First-principles data

We ran r²SCAN+rVV10 on MeOH adsorbed on GaN(0001), with three F for every four top Ga atoms (undissociated, 0.95 molecules/nm²) (remark: the slab has an unscreened polarization field; a bond of the surface opens) and found that its shortest bond from adsorbate O to surface Ga is 1.92 Å, its shortest hydrogen bond (O-H···F, from the adsorbate's H to the acceptor) is 1.59 Å, its largest change in C-O bond length on adsorption is 0.040 Å, its largest change in O-H bond length on adsorption is 0.036 Å and its largest change in C-H bond length on adsorption is -0.008 Å.